Simulation summary

Cr6IrSi [Pm-3], no spin; r²SCAN; ρ 9.37 g cm⁻³; energy of cohesion 4.11 eV/atom; DOS at EF 0.802 per eV per atom
CaFeZnAs2 [P21/c]; r²SCAN; ρ 5.10 g cm⁻³; energy of cohesion 3.45 eV/atom
IrO2F [C2/c]; r²SCAN; ρ 8.99 g cm⁻³; energy relative to the most stable decomposition products 139 meV per atom; energy of cohesion 4.36 eV/atom; DOS at EF 0.52 per eV per atom
NiGeSe [P213]; r²SCAN; ρ 7.15 g cm⁻³; energy of cohesion 3.98 eV/atom; DOS at EF 0.115 per eV per atom
K2MnAsCl [P4/nmm]; r2SCAN+rVV10; ρ 2.97 g cm⁻³; energy relative to the most stable decomposition products 18 meV per atom; energy of cohesion 3.24 eV/atom
LaCd2Si2 [I4/mmm]; r²SCAN; ρ 6.37 g cm⁻³; DOS at EF 0.43 per eV per atom
Ca3Cu4Ge [I4/mcm]; r²SCAN; ρ 4.30 g cm⁻³; energy relative to the most stable decomposition products 279 meV per atom; energy of cohesion 3.28 eV/atom; DOS at EF 0.17 per eV per atom
BaCaPb [P6_3/mmc]; GGA-PBE; ρ 5.49 g cm⁻³; energy relative to the most stable decomposition products 74 meV per atom; energy of cohesion 2.78 eV/atom; DOS at EF 0.12 per eV per atom
Ca2PCl [R-3m]; r2SCAN+rVV10; ρ 2.43 g cm⁻³; energy relative to the most stable decomposition products 17 meV per atom; energy of cohesion 4.28 eV/atom
Be(BF4)F [I2_12_12_1]; r2SCAN+rVV10; ρ 2.11 g cm⁻³; energy relative to the most stable decomposition products 29 meV per atom; energy of cohesion 5.29 eV/atom
La2FeRhO6 [R-3]; r2SCAN+U; ρ 7.22 g cm⁻³; energy relative to the most stable decomposition products 9 meV per atom
half-Heusler HfIrSb [F-43m]; r²SCAN; ρ 13.13 g cm⁻³; energy relative to the most stable decomposition products -276 meV per atom; energy of cohesion 6.40 eV/atom
(HF)4(NO2F) [P1]; optB86b-vdW; ρ 1.74 g cm⁻³; energy relative to the most stable decomposition products 10 meV per atom
cobalt ditelluride [P-3m1]; r2SCAN+rVV10; ρ 7.74 g cm⁻³; energy relative to the most stable decomposition products 21 meV per atom; energy of cohesion 3.50 eV/atom; DOS at EF 0.45 per eV per atom [experiment: CoTe2 (marcasite, Pnnm): density = 8 g/cm³ (from X-ray cell), cohesive energy = 3.1 eV per atom (atomization enthalpy at 298 K, emf cell)]
Na2AgPb [F-43m]; GGA-PBEsol; ρ 6.53 g cm⁻³; DOS at EF 0.37 per eV per atom
tetragonal germanium disulfide [I-42d]; r2SCAN+D4; ρ 3.22 g cm⁻³; energy relative to the most stable decomposition products -117 meV per atom [experiment: GeS2 (phase not stated): density = 2.9 g/cm³]
Sr2BiVO6 [Cmc21]; r²SCAN; ρ 5.33 g cm⁻³; energy of cohesion 5.42 eV/atom
barium zincate [P3_121]; r2SCAN+rVV10; ρ 5.88 g cm⁻³; energy relative to the most stable decomposition products 7 meV per atom; energy of cohesion 4.71 eV/atom
copper gallium sulfide [P2_1/m]; r2SCAN+rVV10; ρ 4.19 g cm⁻³; energy relative to the most stable decomposition products 237 meV per atom; energy of cohesion 3.81 eV/atom [experiment: CuGaS2 (gallite, I-42d): density = 4.2 g/cm³]
Li2BiSeBr3 [R3m]; r2SCAN+D4; ρ 4.57 g cm⁻³; energy relative to the most stable decomposition products 30 meV per atom
TmSF [P6_3/mmc]; r²SCAN; ρ 6.51 g cm⁻³; energy relative to the most stable decomposition products 26 meV per atom
Ac2IrTl4In4 [P4/mmm]; r²SCAN; ρ 10.55 g cm⁻³; energy relative to the most stable decomposition products 5 meV per atom; energy of cohesion 3.33 eV/atom; DOS at EF 0.38 per eV per atom
Si12O23 [P21]; r²SCAN; ρ 2.34 g cm⁻³; energy relative to the most stable decomposition products 39 meV per atom; energy of cohesion 6.41 eV/atom
rock salt yttrium bismuthide [Fm-3m]; r²SCAN; ρ 7.83 g cm⁻³; energy relative to the most stable decomposition products -295 meV per atom; energy of cohesion 4.33 eV/atom; DOS at EF 0.11 per eV per atom